DFT results

harmonic transition-state theory on r2SCAN+rVV10//rev-vdW-DF2 gives *CH₃CH₂C(O)CHCHCHCH + *O → *CH₃CH₂C(O)CHCHCCH + *OH on Mo(110) (remark: the same calculation in rev-vdW-DF2 missed its lab check on barriers) a log10 of the forward reaction rate per site in s⁻¹ at unit coverages and 200 °C of -3.3, a log10 of the forward reaction rate per site in s⁻¹ at unit coverages and 300 °C of -0.4, a log10 of the forward reaction rate per site in s⁻¹ at unit coverages and 400 °C of 1.7 and a log₁₀(k_−1/s⁻¹), reverse step, per site with θ = 1 for each reacting adsorbate, T = 300 °C of 3.5.
harmonic transition-state theory on r2SCAN+rVV10//rev-vdW-DF2 predicts that the decomposition of surface-bound HCHO to surface-bound HCO and hydrogen adatom on Rh(111) (remark: the same calculation in rev-vdW-DF2 missed its lab check on barriers; the slab's lower magnetic state isn't used) has a log10(kf/s⁻¹) at 200 °C of 13.0, a log10(kf/s⁻¹) at 300 °C of 13.1, a log10(kf/s⁻¹) at 400 °C of 13.1, a log₁₀(k_−1/s⁻¹), reverse step, per site with θ = 1 for each reacting adsorbate, T = 300 °C of 6.7 and a log10 of the reactive sticking coefficient at 300 °C of 0.0.
harmonic transition-state theory on RPBE//rev-vdW-DF2 predicts that the reaction CH2NCCH* + O* → CHCNCH* + OH* on Ru(10-11) has a log10 of the forward reaction rate per site in s⁻¹ at unit coverages and 200 °C of -5.9, a log10 of the forward reaction rate per site in s⁻¹ at unit coverages and 300 °C of -2.4, a log10 of the forward reaction rate per site in s⁻¹ at unit coverages and 400 °C of 0.0 and a log₁₀(k_−1/s⁻¹), reverse step, per site with θ = 1 for each reacting adsorbate, T = 300 °C of 3.3.
harmonic transition-state theory on rev-vdW-DF2 predicts that the reaction AlClF* → AlF* + Cl* on Al/Ni-terminated NiAl(110) (remark: this method missed its lab check on barriers; the saddle has no imaginary mode on a rigid slab) has a log10(kf/s⁻¹) at 200 °C of 6.4, a log10(kf/s⁻¹) at 300 °C of 7.5, a log10(kf/s⁻¹) at 400 °C of 8.3 and a log₁₀(k_−1/s⁻¹), reverse step, per site with θ = 1 for each reacting adsorbate, T = 300 °C of 12.0.